A surface Ti atom (bonded to 5 O, and to O of the adsorbate; 1.6 Å below the adsorbate-free surface's top heavy atom; one of 2 alike) beside intact adsorbed Si(nPr)(OMe)3 on hydroxylated anatase TiO2(001), with 4.7 terminal OH per nm² (coverage 0.78 per nm²) was studied in r2SCAN ΔSCF on r2SCAN+rVV10 geometries (remark: its lab check passed, but had no case like this; the real surface's full reconstruction is left out; its calibration, in a metal, may not carry over; less sure, as electrons probably drifted into a level that the hole pulls down; less sure for a transition metal in a compound), where its Ti 2p3/2 core ionization energy (relative to the vacuum level of the surface with no adsorbate, calibrated using one experimental peak) equals 463.41 eV.

Within CCSD(T)//ωB97X-D3(BJ), the gas-phase dissociation AlMe2(acac) → AlMe2 + acac (acac: acetylacetonato) (remark: not checked against measurements) is found to have an energy required to break the bond at T = 0 K of 5.95 eV.